Task: estimate the DFT-r2SCAN result for a (100)-oriented surface of IrGa (P213, No. 198).
Answer: surface energy γ 1.72 J/m²